Li2NiMn(PO4)2 in P2_1/m, #11 by r2SCAN+U -> calculated minimum direct band gap 3.14 eV
Cs3Sr2Br7 in I4/mmm, #139 by HSE06 -> calculated minimum direct band gap 5.49 eV
LiMn2F7 in C2/c, #15 by r2SCAN+U -> calculated minimum direct band gap 1.65 eV
ordered CuIn0.5Al0.5SeS in P1, #1 by HSE06 -> calculated minimum direct band gap 1.73 eV, calculated E_gap with SO coupling 1.71 eV
Bi2Ga4S9 in P2_1/m, #11 by HSE06+D3 -> calculated minimum direct band gap 2.23 eV, calculated E_gap with SO coupling 2.00 eV, calculated density 5.46 g/cm^3, E_hull (compound itself excluded from the hull) 56 meV per atom
thenardite-type cadmium orthosilicate by HSE06 -> calculated minimum direct band gap 3.36 eV, calculated E_gap with SO coupling 3.24 eV
magnesium boron nitride (Mg3BN3) in P6_3/mmc, #194 by r2SCAN0 -> calculated minimum direct band gap 3.56 eV, calculated density 2.44 g/cm^3, E_hull (compound itself excluded from the hull) 25 meV per atom [experiment: density 2.39 g/cm³ (hexagonal, Mg3BN3(I), low-pressure phase)]
In2O(PO4) in P-1, #2 by HSE06 -> calculated minimum direct band gap 3.59 eV, calculated E_gap with SO coupling 3.34 eV
ordered Mg0.8Cd0.2S in I-4m2, #119 by HSE06 -> calculated minimum direct band gap 3.74 eV
LuMoO4 in C2/c, #15 by HSE06 -> calculated minimum direct band gap 1.56 eV, calculated density 7.90 g/cm^3, E_hull (compound itself excluded from the hull) 21 meV per atom
Ho3ScO6 in R-3, #148 by HSE06 (remark: 4f levels left out) -> calculated minimum direct band gap 6.09 eV, calculated E_gap with SO coupling 6.07 eV
LaZrSbO6 in P312 by HSE06 -> calculated minimum direct band gap 5.06 eV, calculated E_gap with SO coupling 5.05 eV